DFT results

PBEsol predicts that a (001)-oriented surface of magnesium oxide (MgO) (4.2 Å thick film) has a computed bandgap of 3.42 eV. Experiment gives bulk MgO (Fm-3m) a band gap of 7.8 eV (direct).